Calculated properties

[rev-vdW-DF2] NH2 adsorbed on Mo(110) precovered with 1.1 PhMe per nm², 1.75 nm² cell: shortest bond from adsorbate N to surface Mo = 2.17 Å, N-H bond length within the adsorbate = 1.02 Å